First-principles data

Calculations on (001)-oriented polar orthorhombic HfO2 (space group Pca2_1) between short-circuited titanium-terminated TiN(111) electrodes (8 cation planes thick, rock-salt TiN strained to fit the film, abrupt single-domain model, polarization counted from cubic fluorite, with 1/2 O removed and 1/2 N added for each outermost cation at its top interface, at the top electrode) with LDA on r²SCAN+rVV10 geometries (remark: the same calculation in r2SCAN+rVV10 missed its lab check; a band edge is near the Fermi level in r2SCAN+rVV10, so carriers may spill into the film; electrons in the film probably pin an interface's barrier; includes any change in the interface's bonding) yield a switching-induced shift of the electron injection barrier (P away from minus toward the electrode) of 1.03 eV. Calculations on S on C's site next to a vacancy of Si in 4H-SiC (P63mc) (4H polytype, charge 0, spin 1, on the hexagonal site of C and the hexagonal site of Si, about Cs symmetry, nucleus: C with 3 Si at 1.83 Å, with the most spin, mean of 2 alike) with HSE06 yield a smallest-magnitude principal value of the ¹³C hyperfine tensor of 30.8 MHz, a ¹³C hyperfine tensor eigenvalue with the second-largest absolute value of 31.5 MHz, a largest-magnitude principal value of the ¹³C hyperfine tensor of 106 MHz and a core spin-polarisation contribution to the ¹³C Fermi contact term of -28.5 MHz. Calculations on Sn on Hf's site next to interstitial N in monoclinic HfO2 (P21/c) (in its lowest form at each charge) with r2SCAN (remark: not checked against measurements) yield a defect relaxation volume for q = 0 of 2.0 Å3. Calculations on interstitial C in TaSi2 (P6222) (under 1 bar each of CH4 and H2, if no compound forms) with r2SCAN (remark: not checked against measurements) yield a common logarithm of the equilibrium C-to-host atom ratio in solid solution at 100 °C of -54.8, a common logarithm of the equilibrium C-to-host atom ratio in solid solution at 400 °C of -28.2 and a common logarithm of the equilibrium C-to-host atom ratio in solid solution at 800 °C of -15.6. Calculations on an orthorhombic (Pca2_1) Hf0.5Zr0.5O2(001) ferroelectric capacitor with Ag(110) electrodes at zero bias (8 cation layers thick, ordered alloy, fcc Ag strained to match the film, abrupt interfaces, single domain, polarization relative to cubic fluorite) with TASK on r²SCAN+rVV10 geometries (remark: the same calculation in HSE06 missed its lab check; the electrode is strained by up to 6.8%; an electrode reconstructed) yield an electron barrier height for polarization directed away from the interface of 3.07 eV, an electron Schottky barrier height with polarization pointing toward the interface of 2.57 eV, a hole SBH at the interface on the tail side of the polarization vector of 2.30 eV and a hole SBH at the interface on the head side of the polarization vector of 2.80 eV. Calculations on the SiH3CH3 adsorbate on a tetragonal MoSi2(112) slab with Si termination and a pre-existing F adlayer of 16.9 atoms nm⁻² (slab cell with a surface area of 1.24 nm²) with r²SCAN+rVV10//rev-vdW-DF2 (remark: the same calculation in rev-vdW-DF2 missed its lab check on clean surfaces; the surface itself rearranges; the layer has a lower arrangement that the search missed; may include a further rebuilding of the surface) yield an Ead (negative = bound) of -0.24 eV and a ΔΔE_ads vs. clean surface (positive = weaker binding) of 0.07 eV. With harmonic transition-state theory on rev-vdW-DF2, we obtain for the reaction HI* → H* + I* on Si-terminated tetragonal WSi2(112) precovered with 14.5 F per nm² (1.24 nm² cell) (remark: this method missed its lab check on clean surfaces' barriers; the surface itself rearranges; the layer rearranges into a lower form than its reference; the layer has a lower arrangement that the search missed; counts from the reactant's rearranged layer; the top may be too high, as its layer is in a higher form than the reactant's; may include a further rebuilding of the surface) a log10(k1/s⁻¹), forward step, T = 200 °C of 5.6, a log10(k1/s⁻¹), forward step, T = 300 °C of 6.7 and a log10(k1/s⁻¹), forward step, T = 400 °C of 7.4. With PBEsol on HSE06 geometries, we obtain for Ca on Al's site next to Ca on Al's site in α-Al2O3 (R-3c) (charge -1, spin 1/2, about C1 symmetry, nucleus: Ca with 6 O at 2.05 to 2.40 Å, part of the defect, 2.22 Å from the atom with the most spin) (remark: the isotropic part lacks core polarization) a ⁴³Ca Fermi-contact hyperfine constant of 3.05 MHz and an anisotropic ⁴³Ca hyperfine constant b (A∥ = a + 2b) of -0.76 MHz. With r²SCAN ΔSCF on r²SCAN+rVV10 geometries, we obtain for a C atom (in C2H6Al; bonded to 3 H and Al; one of 2 alike) of the adsorbed product of the step O-H* + AlMe3 → O-AlMe2* + CH4 on α-quartz SiO2(0001) with a geminal silanol surface concentration of 9.7 × 10¹⁴ cm⁻² (0.70 nm⁻² coverage) (remark: not checked against measurements; the product may have lower forms) a C 1s binding energy shift relative to C bonded to 3 H and Al in gas-phase trimethylaluminum of -0.85 eV, an initial-state C 1s CLS (ref.: C bonded to 3 H and Al in gas-phase TMA, AlMe3) of -0.17 eV and a ΔBE_final(C 1s) vs. gas-phase AlMe3, C with 3 H and Al neighbours of -0.68 eV. With r²SCAN+rVV10//rev-vdW-DF2, we obtain for Al(Me-amd)(C2H5)2 adsorbed on Al-terminated θ-CuAl2(001) (Me-amd: N,N'-dimethylacetamidinate) (remark: the same calculation in rev-vdW-DF2 missed its lab check on binding energies) an adsorption free energy in the harmonic approximation at 200 °C and 10 Pa of -0.28 eV and an adsorption free energy in the harmonic approximation at 300 °C and 10 Pa of 0.08 eV. Calculations on Ge solute atom at the [1-10]-axis Σ11 symmetric tilt CSL boundary on the (113) plane of fcc Ir (Ir substitutional site, 2.3 Å off the boundary plane, 1 solute/0.86 nm²) with r2SCAN (remark: this method missed its lab check) yield an E_seg vs. substitutional solute in bulk Ir (E_seg < 0: segregation favored) of 0.03 eV. Calculations on the gas-phase dissociative ionization e⁻ + Nb(iPr)F4 → Nb(iPr)F3 + F⁺ + 2 e⁻ with PBE0-D3(BJ)//ωB97X-D3(BJ) (remark: not checked against measurements) yield a 0 K thermochemical limit for the reaction of 22.69 eV. Calculations on diffusion of hydrogen along the Σ3 (111)[1-10] symmetrical tilt grain boundary in face-centered cubic aluminum with r2SCAN (remark: this method missed its lab check) yield an E_seg relative to the most stable bulk Al site (negative = bound) of -0.03 eV. Calculations on Co_2 on TiN(111) terminated by a complete O layer in the sites of the next N layer, with one-third of the O atoms carrying H (lowest total energy among the structures sampled, no cluster-surface reaction) with RPBE (remark: the same calculation in r2SCAN+rVV10 missed its lab check; rests on an intact structure that is metastable against reacting with the surface; an idealized termination) yield an island binding energy per atom with respect to well-separated adatoms (> 0 if bound) of 0.62 eV, a binding energy of one atom to the rest of the adsorbed cluster, relative to an isolated adatom (positive if bound) of 1.24 eV, an E/atom above the bulk metal of 2.67 eV and an average energy per atom needed to remove all atoms of the cluster from the surface to vacuum as free atoms of 1.68 eV. With LAK ΔSCF on r²SCAN geometries, we obtain for a Ga atom (neighbours O at 1.83, 1.83, 1.84 and 1.88 Å; nearest metal Ga at 2.91 Å) in amorphous mixed oxide of indium, gallium and zinc in the atomic proportions 3:2:1 (defect-free, melt-quenched sample 3) (remark: not checked against measurements; a learned potential made the glass) a Ga 2p binding energy relative to the average for gallium in the defect-free film of -0.05 eV. With ωB97M-V/SMD//B3LYP-D4, we obtain for Si–N bond cleavage by aqueous HF2⁻ in the silicon nitride cluster model Si(OH)3-NHSiH3 (extra explicit waters: 6, etchant: 1 M, mechanism: associative, path: alternative to the lowest found) (remark: this method missed its lab check; ωB97M-V's Si-N barriers are far below those from measured etch rates) a Gibbs free energy of activation ΔG‡ at 25 °C for the greatest climb from the reactants or any previously reached minimum of 58.0 kJ mol⁻¹. Calculations on a palladium adatom on copper (100) with transition-state theory on r²SCAN+rVV10 (remark: this method missed its lab check on barriers) yield a hop frequency per pathway in the easiest direction at 25 °C of 0.89 s⁻¹, a hop frequency per pathway in the easiest direction at 100 °C of 290 s⁻¹, a hop frequency per pathway in the easiest direction at 250 °C of 220000 s⁻¹ and a hop frequency per pathway in the easiest direction at 400 °C of 8.6e+06 s⁻¹. With LDA on rescaled PBEsol geometries, we obtain for the (7 5 -1) free surface of rhodium (Fm-3m, No. 225) (vicinal to (110), no surface reconstruction) (remark: not checked against measurements) a WF of 4.98 eV. Calculations on a Pd atom occupying a B lattice site (PdB) in Al7BN8 (Cm, No. 8) (chemically ordered alloy) with DD-RSH-CAM yield a lowest stable charge state of -3 e. With r²SCAN on r²SCAN+rVV10 geometries, we obtain for the reaction Na-O + NH3 → Na-NH2 + H-O of one molecule with one Na-O bond in vitreous Na2Si2O5 (at a representative 2.24 Å Na–O bond, with the attacked Na coordinated by 5 O, and the leaving O by 1 Si and 3 Na at 86°, 116° and 120° to that bond) (remark: not checked against measurements; a learned potential made the glass; other bonds change too; the search is unsure in glasses with a metal; includes a lasting rearrangement of the glass) an energy of the pre-reaction complex relative to the gas-phase molecule and the bare glass of 0.31 eV. Calculations on V_O near the Al2O3/InP(001) interface (In-terminated InP) (0.7 Å into the amorphous Al2O3 from interface 2, the lower cation-terminated (001) face of InP against Al2O3, at a site bonded to 2 Al + 1 In) with HISS (remark: one site in one model; a metastable level in HSE06; a lower structure may be missing; the same calculation in HSE06 missed its lab check) yield an E(+2/+1) − EV, with EV of InP of 0.72 eV. With PBEsol on HSE06 geometries, we obtain for As on Ge's site next to Si on Ge's site in rutile GeO2 (P42/mnm) (charge 0, spin 1/2, about C2v symmetry) (remark: this charge is never the stable one) an integrated spin density summed over all As sites of 0.24 electrons, an integrated spin density summed over all Ge sites of 0.12 electrons, an integrated spin density summed over all O sites of 0.64 electrons and an integrated spin density summed over all Si sites of 0.01 electrons. With HISS, we obtain for H interstitial in an amorphous In-Ge mixed oxide (In:Ge = 5:1 by moles of metal) (realization no. 2 of the 155-atom cell) (remark: a learned potential made the glass; the activation energy is too high, to judge by measurements on In-Ga-Zn oxides; corrected for the glass's own relaxation) an effective long-range hopping barrier with the deepest site as energy zero, charge +1 of 1.54 eV. With HSE06 ΔSCF on r²SCAN+rVV10 geometries, we obtain for an O atom (bonded to C and Hf; one of 4 alike) of intact adsorbed Hf(OEt)4 on β-Si3N4(0001) surface with 6.0 NH2 and 6.0 NH groups per nm² (0.67 nm⁻² coverage) (remark: not checked against measurements) a core-level O 1s binding-energy shift (relative to O bonded to C and Hf in gaseous Hf(OEt)4, a mean over 4 such atoms) of -1.47 eV. Calculations on an O vacancy holding one H in amorphous In-Sc oxide (In:Sc = 5:1) with HSE06 (remark: a learned potential made the glass; not checked against measurements; leaves out levels buried in the valence band; some of its traps are shallow in r2SCAN, and may ionise in a larger cell) yield a σ(occupied KS defect level) over sites, q = -1 of 0.34 eV. With r2SCAN, we obtain for Bi dissolved in titanium monosilicide (Pnma, No. 62) (chemical-potential range limited by precipitation of the pure elements or by vacancies forming spontaneously, without other compounds as competing phases) (remark: this method missed its lab check; this route is in doubt) an equilibrium activation energy Q for diffusion via Si vacancies in the Ti-rich limit, measured from its lowest-energy site of 3.65 eV and a Q (V_Si mechanism, equilibrium, Si-rich, from the most stable site) of 5.26 eV. With PBEsol, we obtain for the band of the symmetric Si-H stretch of SiH3 bonded to Si (one mode per cell) at the reacting site after the step SiH3Cl(g) → SiH3* + Cl* (at the two atoms of one dimer (bare Si and bare Si)) on otherwise H-covered Si(001)-2×1 (2.4 nm² cell) (remark: not checked against measurements; the product may have lower forms) an IIR per cell (E ⊥ surface) of 12 km/mol. With optB86b-vdW on r²SCAN geometries, we obtain for a vanadium atom occupying a W lattice site in tungsten mononitride (Pm-3m, No. 221) (chemical-potential range limited by precipitation of the pure elements or by vacancies forming spontaneously, without other compounds as competing phases) (remark: not checked against measurements) a V impurity formation energy in the W-rich limit, referenced to bulk V of -0.63 eV and a V impurity formation energy in the N-rich limit, referenced to bulk V of -1.72 eV. Calculations on the vacancy-Nb pair (VO–NbZr) in m-zirconia (S = 1/2 center of charge 0 and roughly C1 symmetry, on the O site coordinated by 4 Zr at 2.21 Å on average) with DD-PBE0 on HSE06 geometries yield an integrated spin density summed over all Nb sites of 0.78 electrons, an integrated spin density summed over all O sites of 0.19 electrons and an integrated spin density summed over all Zr sites of 0.04 electrons. With RPBE on rescaled r²SCAN geometries, we obtain for a freestanding 0.67-nm-thick (100)-oriented thin film of tantalum carbide (Fm-3m, No. 225) (3-atomic-layer film with current flowing along [001] at 300 K) (remark: not checked against measurements) a ballistic conductance per unit width for a Fermi level shift of -0.2 eV of 7.39 G₀/nm, a ballistic conductance per unit width for a Fermi level shift of -0.1 eV of 7.51 G₀/nm, a ballistic conductance per unit width for a Fermi level shift of +0.1 eV of 7.88 G₀/nm and a ballistic conductance per unit width for a Fermi level shift of +0.2 eV of 8.05 G₀/nm. Calculations on an Ag atom occupying a Ga lattice site (AgGa) in gallium nitride (charge +1, spin 3/2, about C3v symmetry, nucleus: Ga with 4 N at 1.94 to 1.95 Å, 3.23 Å from the atom with the most spin, mean of 3 alike) with PBEsol on HSE06 geometries (remark: the isotropic part lacks core polarization) yield a Fermi contact term for ⁶⁹Ga of -16.6 MHz and a b(⁶⁹Ga) (axial hf term, A∥ = a + 2b) of 0.94 MHz. Calculations on the removal of one surface atom as CF4(g) on diamond(100)-(2×1), with one H on each dimer atom, after replacing 11.9 H per nm² by F (1.01 nm² slab cell) with r²SCAN+rVV10 (remark: not checked against measurements; an upper bound) yield a removal energy at the easiest site found, with any ligands taken from the surface of 7.24 eV.